Calculated properties

PBEsol predicts that trigonal As2 Ba1 Ca1 Li2 in P-3m1, #164 has a lowest optical phonon at the zone centre (negative if imaginary) of 72.93 cm⁻¹.

PBEsol gives CsCl-type TiCo (+3% equibiaxial strain in (110), other strain components zero) a net moment of 0.43 μB per atom.